First-principles data

compound & symmetry & case & method & remark & result \\
\hline
C & Fd-3m & O on C's site next to S on C's site, charge +2, atom: C with 3 C at 1.51 to 1.54 Å and 1 O at 1.52 Å, 1.5 Å from the defect & HSE06 ΔSCF on r2SCAN geometries & such values missed their lab check; one k-point can split like atoms by about 0.3 eV & change in carbon 1s binding energy from its perfect-crystal value 3.70 eV \\
clean CaO(100) slab & - & reaction Ca* + WCl6(g) → [1 W in Ca's place, with 4 Cl adsorbed]* + CaCl2(g) at a top Ca atom (originally bonded to 5 O), surface unit cell of 1.37 nm² & HSE06-D3(BJ)//r2SCAN+rVV10 & not checked against measurements & conversion energy ΔE$_{conv}$ -6.08 eV \\
O_i near the a-Hf$_{0.5}$Zr$_{0.5}$O$_{2}$/a-SiO$_{2}$ interface & - & distance to interface 1 = 1.2 Å, in a-Hf$_{0.5}$Zr$_{0.5}$O$_{2}$, CN(Zr) = 3 at q = +1, CN(Zr) = 3 at q = -2 & TASK & one site in one model; includes a wider rearrangement of the stack; the defect moves or rebonds away from this site; not converged with the cell's size; the same calculation in HSE06 missed its lab check & Hubbard U of the defect level, U_eff, with q = 0 as the middle charge state 1.79 eV; Hubbard U of the defect level, U_eff, with q = -1 as the middle charge state -0.44 eV \\
aqueous Si-N bond cleavage of Si(NH$_{2}$)$_{2}$-NH within the ring cluster Si(NH$_{2}$)$_{2}$NH(SiH$_{2}$NH)$_{3}$ (silicon nitride model) by F⁻ & - & 3 additional explicit water molecules, 1 M etchant, associative mechanism & ωB97M-V/SMD//B3LYP-D4 & this method missed its lab check; ωB97M-V's Si-N barriers are far below those from measured etch rates & gas-phase electronic energy component of the Gibbs free energy of activation at 25 °C -42.3 kJ/mol; continuum solvation term of the activation Gibbs energy ΔG‡ at 25 °C 56.9 kJ/mol; ZPE correction to the activation free energy at 25 °C 7.9 kJ/mol; thermal enthalpy term in the activation free energy at 25 °C -7.2 kJ/mol; entropic component of the activation free energy (−TΔS, 25 °C) 73.5 kJ/mol \\
SiMe3Cl adsorbed on fluorinated α-Al2O3(0001), with 5.1 terminal F and 5.1 bridging F per nm² & - & not dissociated, surface concentration 0.73E14 cm-2 & r2SCAN+rVV10 & not checked against measurements & binding energy to the surface (negative if bound) -0.85 eV \\
monoclinic Ga$_{2}$O$_{3}$ & - & substitutional zirconium impurity at the gallium site complexed with the oxygen self-interstitial, q = -1, 6-fold coordinated Ga site, host Ga–O bond lengths 1.94–2.07 Å & r²SCAN & such values missed their lab check & initial-state chemical shift of the oxygen 1s binding energy for one atom 1.0 Å from the centre of the defect, referenced to the perfect lattice -2.07 eV; O 1s ΔBE (initial state, defective minus perfect crystal, 2-atom average at 1.9 Å from the defect center) -1.08 eV; initial-state chemical shift of the oxygen 1s binding energy for one atom 2.4 Å from the centre of the defect, referenced to the perfect lattice -0.22 eV; initial-state chemical shift of the oxygen 1s binding energy for one atom 2.6 Å from the centre of the defect, referenced to the perfect lattice -0.23 eV; initial-state chemical shift of the oxygen 1s binding energy for one atom 2.8 Å from the centre of the defect, referenced to the perfect lattice -0.99 eV; initial-state O 1s ΔBE referenced to the defect-free host (1 atom, distance to defect center 3.1 Å, algebraic minimum over 2 nonequivalent sites at that distance) -0.62 eV \\
cation-codoped polar orthorhombic Hf$_{0.5}$Zr$_{0.5}$O$_{2}$ containing Ba (3.12% of cation sites) and Ta (6.25% of cation sites) & - & fully relaxed Zr$_{15}$Hf$_{14}$Ta$_{2}$BaO$_{64}$ supercell, one special quasi-random structure & r²SCAN & - & mean static k value at fixed strain 25.5; ε$_{11}$^S (static, a = long axis) 22.1; static dielectric tensor component ε$_{22}$ at constant strain 28.5; static dielectric constant parallel to the polarization axis c at constant strain 26.1 \\
amorphous indium-gallium oxide (1:2 In:Ga) & - & Ga atom (bonded to 5 O; to 4 O without the defect; 3.84 Å from the defect) at interstitial H (charge -1; as a hydroxyl; nearest metals Ga at 2.4 Å, In at 2.8 Å, Ga at 2.9 Å, Ga at 3.1 Å and Ga at 3.4 Å) & HSE06 on r2SCAN geometries & such values missed their lab check; a learned potential made the glass; metals trap two of the electrons, and in HSE06 such forms are almost never as stable as charge +1 & ⁷¹Ga quadrupolar coupling constant C_Q -28.3 MHz \\
Si(100)-(2×1) with 0.5 ML NH$_{2}$ and 0.5 ML H (one of each on every dimer, NH$_{2}$ all on one side of the row) & - & band of the N-C stretch of CH2 bonded to C and N (mixed with the N-C stretch of CH3 bonded to N; the higher in wavenumber of 2 such; 3 modes per cell) at the reacting site after the step N-H* + Hf(NEtMe)4 → N-Hf(NEtMe)3* + HNEtMe, 1.2 nm² supercell & r2SCAN+rVV10 & the product may have lower forms & mean bond distance of the stretching bonds 1.453 angstrom; Cartesian spring constant between the bonded atoms along the internuclear axis 18.6 eV/Å²; portion of the band attributable to the stated motion 44 % \\
amorphous In-Ga-Zn-O (In:Ga:Zn = 3:2:1) & - & In atom (with a share of the trapped electrons; neighbours O at 2.11, 2.18 and 2.21 Å; nearest metal In at 2.88 Å; 1.95 Å from the defect) at an O vacancy holding one H (charge -1; as H on metal; the missing O was bonded to 3 In; nearest metals In at 1.9 Å, In at 2.0 Å, In at 2.4 Å, In at 3.0 Å and Ga at 3.5 Å) & r²SCAN & not checked against measurements; a learned potential made the glass; metals trap two of the electrons, and in HSE06 such forms are almost never as stable as charge +1; without the cell's charged background, about 0.2 eV higher per unit of positive charge; with the core hole its sign may differ & In 1s XPS binding energy shift (initial-state approximation) referenced to the mean of all In sites in the defect-free film 0.42 eV; In 1s binding energy shift without final-state effects, relative to the same atom in the absence of the defect 0.17 eV \\
intermetallic NbAl$_{3}$ & #139 & D0₂₂ structure, uniaxial strain normal to (001), lateral dimensions fixed & r²SCAN & - & separation of the niobium–aluminum neighbours most extended by the load at 15% applied tensile strain 3.122 angstrom \\
Al & #225 & iridium atoms randomly occupying aluminum lattice sites, defect-to-lattice-site ratio 12.0:100, frozen ions, orientationally averaged & LDA + Kubo-Greenwood on PBEsol geometries & - & ρ$_{0}$ 55.0 μΩ-cm; residual electrical resistivity normalized by defect concentration 4.6 μΩ cm per % of sites \\
(101) surface of α-cristobalite SiO$_{2}$ with 4.9 Q³ silanols per nm² & - & reaction O-GaEt2* + NH2 → O-GaEt(CH2CH2)* + NH3 (hydrogen abstraction by a radical; following O-H* + GaEt3 → O-GaEt2* + C2H6; the grafted Ga is bonded to one O and one OH of the surface), 1.63 nm² surface cell & r2SCAN+rVV10 & not checked against measurements; no other adsorption site was searched & binding energy of the reactant to the surface (negative if bound) -0.56 eV \\
elementary step CCO* → C2* + O* on CHC-covered Rh(111) with 3.0 preadsorbed CHC per nm² & - & 1.01 nm² surface supercell & harmonic transition-state theory on RPBE//rev-vdW-DF2 & - & decadic logarithm of the forward rate coefficient in s⁻¹ at 200 °C -19.7; decadic logarithm of the forward rate coefficient in s⁻¹ at 300 °C -14.1; decadic logarithm of the forward rate coefficient in s⁻¹ at 400 °C -10.2; log₁₀(k_−1/s⁻¹), reverse step, per site with θ = 1 for each reacting adsorbate, T = 300 °C -0.1 \\
monoclinic HfO$_{2}$ & #14 & substitutional aluminum impurity at the hafnium site complexed with a substitutional barium impurity at the hafnium site, in the q = -3 charge state & r²SCAN & such values missed their lab check & initial-state chemical shift of the oxygen 1s binding energy for one atom 1.1 Å from the centre of the defect, referenced to the perfect lattice -1.73 eV; initial-state chemical shift of the oxygen 1s binding energy for one atom 2.0 Å from the centre of the defect, referenced to the perfect lattice -0.57 eV; initial-state chemical shift of the oxygen 1s binding energy for one atom 2.2 Å from the centre of the defect, referenced to the perfect lattice -0.64 eV; initial-state chemical shift of the oxygen 1s binding energy for one atom 2.8 Å from the centre of the defect, referenced to the perfect lattice -0.92 eV; initial-state chemical shift of the oxygen 1s binding energy for one atom 3.1 Å from the centre of the defect, referenced to the perfect lattice -0.90 eV; initial-state chemical shift of the oxygen 1s binding energy for one atom 3.3 Å from the centre of the defect, referenced to the perfect lattice -0.80 eV \\
reaction Cu(hfac)2* → Cu(CF3C(O)CC(CF3)O)(hfac)* + H* on Al-terminated θ-CuAl2(001) precovered with 1.6 CH3CH(CH2)CH3 per nm² & - & 1.83 nm² cell, hfac: hexafluoroacetylacetonate & rev-vdW-DF2 & the layer has a lower arrangement that the search missed; the surface itself rearranges; the layer rearranges into a lower form than its reference & transition-state C–H bond length for the bond being broken 1.81 angstrom; rigid-slab imaginary frequency at the first-order saddle point, given as a positive number 1309 cm^-1; q$_{Bader}$(ads) at the TS -6.15 e; ΔE$_{ZPE}$‡ for the forward reaction -0.23 eV \\
shorted metal-ferroelectric-metal structure of Pca2_1 ZrO$_{2}$(001) with Ir(110) as top and bottom electrodes & - & 8 cation planes thick, fcc Ir strained to fit the film, abrupt single-domain model, polarization counted from cubic fluorite, polarized from bottom to top, with one O moved from the film's outermost layer into the electrode at the bottom interface, one per 80 Å², neutral cell & RPBE on r2SCAN+rVV10 geometries & the same calculation in r2SCAN+rVV10 missed its lab check & O transfer energy from the film into the electrode 4.30 eV \\
amorphous indium-gallium oxide (2:1 In:Ga) & - & O atom (bonded to 2 In and 1 Ga; 3.71 Å from the defect) at an O vacancy holding one H (charge -1; as H on metal; the missing O was bonded to 2 In and 1 Ga; nearest metals Ga at 1.9 Å, In at 2.2 Å, In at 2.3 Å, In at 3.0 Å and In at 3.6 Å) & r²SCAN & such values missed their lab check; a learned potential made the glass; it may ionize in a larger cell; metals trap two of the electrons, and in HSE06 such forms are almost never as stable as charge +1; includes a lasting rearrangement of the glass & C_Q (e²qQ/h) of ¹⁷O 4.54 MHz; asymmetry parameter of the nuclear quadrupole interaction 0.17 \\
the intermediate in the aqueous cleavage of the Si-Ge bond of SiH2(OH)-GeH3 (a cluster model of SiGe) by HF with H3O⁺ & - & 3 further explicit waters, etchant at 1 mol/L, its parts already together, associative path; at this point: adduct & ωB97M-V/SMD//B3LYP-D4 & - & Si–Ge(leaving group) Wiberg bond index 0.80; partial charge on the central Si from IAO population analysis 1.06 e; IAO charge on the leaving Ge 0.02 e; bond order (Wiberg) of the new Si–F linkage 0.34 \\
the aqueous cleavage of the Hf-O bond of Hf(OH)3-OHf(OH)3 (a cluster model of HfO2) by OH⁻ & - & 6 further explicit waters, etchant at 1 mol/L, hydrolysis & ωB97M-V/C-PCM//B3LYP-D4 & this method missed its lab check; includes the metal's uptake of water; the metal may hold too few waters; forms with a further bridge, which can be much lower, were left out & ΔG(separated reactants → reactant complex) at 25 °C -209.2 kJ/mol; relative Gibbs free energy of the Hf–O cleavage TS at 25 °C (separated reactants = 0) -167.3 kJ/mol; ΔG of the product complex vs. separated reactants (25 °C) -190.6 kJ/mol \\
titanium aluminum nitride Ti$_{2}$AlN & #194 & substitutional gold impurity at the aluminum site & RPBE on r2SCAN geometries & not checked against measurements & heat of solution of gold (references: bulk Au and bulk Al) 0.09 eV \\
hexagonal MoTe$_{2}$ & - & substitutional germanium impurity at the molybdenum site & r2SCAN+rVV10 & the spin is unsure & unpaired-spin count for q = +2 0.0; unpaired-spin count for q = 0 2; unpaired-spin count for q = -1 1; unpaired-spin count for q = -2 0.0; Ge local moment for q = 0 (PAW sphere) 0.01 μB; Ge local moment for q = -1 (PAW sphere) 0.01 μB \\
fully OH-covered Si-face 4H-SiC(0001) surface (one OH on each surface Si) & - & band of the Si-O stretch of OH bonded to Si (mixed with the rock of CH3 bonded to Si; 2 modes per cell) at the reacting site after the step O-H* + SiMe3(NMe2) → O-SiMe3* + HNMe2, 1.0 nm² supercell & r2SCAN+rVV10 & an idealized termination; the product may have lower forms & intensity-weighted mean harmonic frequency 868 cm^-1; harmonic frequency with H replaced by D 810 cm^-1 \\
elementary step CH$_{3}$CH$_{2}$I* → CH$_{2}$CH$_{2}$I* + H* on I-covered Mo(110) with 5.3 preadsorbed I atoms per nm² & - & 1.12 nm² surface supercell & r2SCAN+rVV10//rev-vdW-DF2 & the same calculation in rev-vdW-DF2 missed its lab check on clean surfaces' barriers; the barrier may be too high, as the path starts above the reactants' lowest state; the saddle is mainly another motion than the bond's breaking; further bonds break past the saddle & reaction barrier measured from the adsorbed reactant 0.69 eV \\
β-Si$_{3}$N$_{4}$(0001) with 6.0 NH$_{2}$/nm² and 6.0 NH/nm² & - & band of the rock of NH2 bonded to Hf and N (mixed with the twist of NH2 bonded to Hf and N; one mode per cell) at the reacting site after the step N-HfCl3* + N2H4 → N-HfCl2(NHNH2)* + HCl (earlier: HfCl4 binds at N-H and loses Cl as HCl), 1.5 nm² supercell & rev-vdW-DF2 & such values missed their lab check in r2SCAN+rVV10; the product may have lower forms; less sure, as it couples to atoms that were held & harmonic normal-mode frequency 564 cm^-1 \\
freestanding (011)-oriented ZrO$_{2}$ thin film 8 cation layers thick, cut from the ferroelectric orthorhombic Pca2_1 phase & - & 38 Å² surface cell with 3 O chemisorbed on each side in a peroxide configuration, polar along [001] & r2SCAN+rVV10 & not checked against measurements & interlayer relaxation between cation layers 1 and 2 relative to the bulk (numbered from the positive polar surface) -11.3 %; interlayer relaxation between cation layers 2 and 3 relative to the bulk (numbered from the positive polar surface) 7.5 %; interlayer relaxation between cation layers 3 and 4 relative to the bulk (numbered from the positive polar surface) -3.2 %; interlayer relaxation between cation layers 4 and 5 relative to the bulk (numbered from the positive polar surface) 3.7 %; interlayer relaxation between cation layers 5 and 6 relative to the bulk (numbered from the positive polar surface) -2.0 % \\
H-terminated InN(0001) apart from the reaction site & - & reaction H2O(g) + C2H5* → OH* + C2H6(g) (exchange with a surface group; the molecule's H atom bonds to the surface group's C atom, and the rest of the molecule stays on the surface) at a surface In atom, H on 3 of every 4 surface atoms, including a neighbouring In, 1.30 nm² slab cell & ωB97M-V//r2SCAN+rVV10 & not checked against measurements & ΔE‡ (from the adsorbed state) 1.06 eV; apparent activation energy (TS relative to the separated reactants) -0.12 eV; reverse reaction barrier relative to the adsorbed product state 1.03 eV \\
amorphous indium-gallium oxide (1:1 In:Ga) & - & O atom (bonded to 2 In and 1 Ga; 2.41 Å from the defect) at interstitial H (charge -1; as H on metal; nearest metals Ga at 1.6 Å, In at 2.0 Å, Ga at 2.7 Å, In at 2.7 Å and Ga at 3.3 Å) & LAK on r2SCAN geometries & such values missed their lab check; a learned potential made the glass; usually not the lowest form at this charge & C_Q (e²qQ/h) of ¹⁷O 3.46 MHz \\
Br-doped wurtzite CdS (P6₃mc) with 6.25% of the S sites replaced by Br (1.2×10²¹ cm⁻³) & - & ordered neutral dopants, r2SCAN+rVV10 lattice parameters of the pristine host, spin-orbit coupling neglected & LAK on r2SCAN geometries & not checked against measurements & Fermi-surface band velocity as a fraction of the undoped band's, corrected for folding by the dopant superlattice 0.98; Bloch character of the unfolded band at the Fermi energy 96 %; Br character of the band at the Fermi surface 3.2 %; fraction of the band on the replaced host atom prior to doping, at the Fermi surface 3.3 % \\
SiCl$_{4}$(ads) on CoSi(100) (Co/Si-terminated, precovered with Cp at 1.9 × 10¹⁴ cm⁻²) & - & 1.56 nm² surface supercell & r2SCAN+rVV10//rev-vdW-DF2 & the same calculation in rev-vdW-DF2 missed its lab check on clean surfaces; the slab's lower magnetic state isn't used; the clean surface's cell may differ in width & ΔE$_{ads}$ relative to the clean surface (positive = weaker adsorption) -0.04 eV \\
hafnium zirconium oxide HfZrO$_{4}$ & #7 & oxygen vacancy complexed with an oxygen vacancy, on the O site with 2 Hf + 2 Zr neighbours at a mean 2.19 Å and the O site with 2 Hf + 2 Zr neighbours at a mean 2.19 Å, net spin 1 μB at charge +1 and 0 μB at charge 0, metastable configuration at charge +1 & r²SCAN & the host also self-traps holes; such energies were too low in their lab check & E$_{em}$ for hole capture at q = 0 (vertical, if radiative) 2.40 eV; E$_{opt}$ (vertical), hole photoionization to the valence band from charge +1 3.85 eV \\
the gas-phase abstraction Hf(CH3O)4 + F → Hf(CH3O)3(HCHO) + HF & - & - & ωB97M-V//ωB97X-D3(BJ) & - & Eckart tunneling correction factor for the highest transition state at 100 °C 1; Eckart tunneling correction factor for the highest transition state at 200 °C 1; Eckart tunneling correction factor for the highest transition state at 300 °C 1; Eckart tunneling correction factor for the highest transition state at 400 °C 1 \\